r²SCAN gives the point defect Pd_Cu in AgCu₄Bi (F4̄3m, cubic) (1 out of 16) a lattice constant a of 7.147 Å, a mean dopant–neighbour distance over the 6 closest atoms of 2.615 Å and a relative change in mean atomic volume of 1.173 %.

PBEsol gives a thin (100)-oriented layer of YbRu₂Si₂ (roughly 8 Å in thickness, outermost Ru sites occupied by Fe) a spin polarization near E_F of -45.07 % and a highest spin moment of any atom of 1.940 μ_B.

DD-RSH-CAM gives ordered Na₀.₅Li₀.₅MnCl₃ (R3, rhombohedral) a total magnetic moment per atom of 1.00 μB per atom.

vdW-DF-cx gives the neutral point defect V_S (next to 1 Cd and 3 Zn) in CdZn₂S₃ (Imm2, orthorhombic) (30-atom simulation cell, with respect to the elemental phases) (remark: doubtful: it includes the strain energy of another functional's geometry) an energy of formation of 3.56 eV.

HSE06 predicts that Pb₂HgF₆ (Immm, orthorhombic) has a lattice constant a of 4.166 Å, a b lattice parameter of 5.798 Å, a lattice constant c of 12.26 Å, a calculated density of 8.176 g cm⁻³, a mean distance to the closest neighbouring atom of 2.426 Å and a smallest interatomic separation of 2.380 Å.

r2SCAN+D3(BJ)+SOC predicts that a (112̄0) slab of ZrPdAg (P6₃/mmc, hexagonal) (d_slab = 4.7 Å) (remark: doubtful: it includes the strain energy of another functional's geometry) has a surface energy of 1.68 J/m².

vdW-DF-cx gives the neutral point defect V_Sc in MgScAlO₄ (Imma, orthorhombic) (28 atoms/cell) a total magnetization of the cell of 3 μ_B and a highest spin moment of any atom of 0.572 μ_B.

r²SCAN gives a (110) slab of ScPt₂In (Fm3̄m, cubic) (d_slab = 6.9 Å) a surface energy of 1.17 J/m².

LDA gives the point defect Bi_S in PtRh₂S₄ (I4₁/amd, tetragonal) (1 out of 16) a mean density of states in a window of roughly ±0.4 eV centred on E_F of 0.499 states/eV per atom.

vdW-DF3-opt2 predicts that a neutral Cu-on-Sb antisite (4-fold site) in LaCuPdSb2 (P4/nmm) (40-atom cell) has a mean density of states in a window of roughly ±0.4 eV centred on E_F of 0.417 states/eV per atom.

r2SCAN+SOC gives the point defect Cl_N in MAX-phase Zr₂InN (1 out of 8) a mean density of states in a window of roughly ±0.4 eV centred on E_F of 0.416 states/eV per atom.

HSE06 gives Sr₃SnGe₂F₁₈ (Immm, orthorhombic) an average distance d_avg from Ge to the 6 nearest atoms of 1.804 Å.

PBEsol gives a neutral N interstitial in ZrTi2AgN (P4/mmm) (30-atom cell) a mean density of states in a window of roughly ±0.4 eV centred on E_F of 0.676 states/eV per atom.

r²SCAN gives a (100) slab of K₅AuI₄ (I4/mmm, tetragonal) (d_slab = 9.8 Å) an electron affinity χ of 1.96 eV.

HISS+SOC predicts that a thin (001)-oriented layer of RhPt₂Bi₄ (approximately 12 Å thick, indexed in the ordered unit cell, with As on the outermost Bi sites) has a mean density of states in a window of roughly ±0.2 eV centred on E_F of 0.393 states/eV per atom.

Experimentally, ZnP2 (phase not stated) has a formation enthalpy of -0.3513 eV/atom (298 K, relative to white phosphorus). HSE06 gives beta-ZnP2 (P21/c) (remark: doubtful: it includes the strain energy of another functional's geometry) an enthalpy of formation of -0.31 eV per atom.

PBEsol predicts that EuHBr (P4/nmm, tetragonal) has a bulk modulus K of 41 GPa.

PBEsol gives Ba substituting for La (site 3 of 4) in LaP2 (Cc) (1 in 8) a substitution energy of 1.91 eV.

r²SCAN predicts that BaCo₂N₂ (I4/mcm, tetragonal) has a mean density of states in a window of roughly ±0.2 eV centred on E_F of 0.189 states/eV per atom.

PBEsol predicts that a (110) slab of SrMg₃La₂ (P4/mmm, tetragonal) (d_slab = 8.4 Å) (remark: doubtful) has a mean density of states in a window of roughly ±0.2 eV centred on E_F of 1.176 states/eV per atom.

HSE06 predicts that the point defect Rh_Co in Zr₃Co₂PtAl₃ (P6̄2m, hexagonal) (1 out of 6) (remark: doubtful: it relaxed to a cell whose proportions differ from the given one's by over 8%) has a mean density of states in a window of roughly ±0.4 eV centred on E_F of 0.287 states/eV per atom.

PBEsol predicts that the neutral point defect Ta_Nb (site 1 of 2) in TiTa₃Nb₂C₃ (P3m1, trigonal) (36 atoms/cell) has a mean density of states in a window of roughly ±0.4 eV centred on E_F of 0.530 states/eV per atom.

PBEsol predicts that a (112̄0) slab of Y₄C₂Te (R3̄m, rhombohedral) (d_slab = 9.2 Å) has a mean density of states in a window of roughly ±0.2 eV centred on E_F of 0.541 states/eV per atom.

r²SCAN predicts that the point defect Nb_Hf in Hf₂Ge (I4/mcm, tetragonal) (1 out of 16) has a substitution energy of 0.30 eV.

r2SCAN+rVV10 gives a neutral Sn vacancy in SnGe3Te4 (Pm) (32-atom cell) a mean outward relaxation of the nearest neighbours around the defect of -0.045 Å and a maximum host-atom displacement Δr_max of 0.291 Å.

v2-sregTM predicts that a (001) slab of CaAg₄P₂ (P4₂/mnm, tetragonal) (d_slab = 10.2 Å) has a mean density of states in a window of roughly ±0.2 eV centred on E_F of 0.183 states/eV per atom.

HSE06 gives a (010) slab of SrMgSn (Pnma, orthorhombic) (d_slab = 9.7 Å) an electron affinity χ of 2.80 eV.

PBEsol predicts that the point defect Zr_Hg in cinnabar HgTe (1 out of 12) (remark: doubtful) has a substitution energy of -0.84 eV.

vdW-DF-C09 gives ordered Zn₀.₂₅Cd₀.₅Hg₀.₂₅Te (P4̄2m, tetragonal) a harmonic average of the effective mass of holes over crystal directions of 0.096 mₑ.

LDA gives Pb substituting for Ti in TiAu4 (C2/m) (1 in 6) a mean density of states in a window of roughly ±0.4 eV centred on E_F of 0.532 states/eV per atom.

HSE06 gives CaBiS₂Br (C2/m, monoclinic) a mean atomic volume of 27.8 Å³ per atom.

PBEsol predicts that the point defect Hg_Na in NaNbO₃ (R3c, rhombohedral) (1 out of 8) has a substitution energy of 4.36 eV.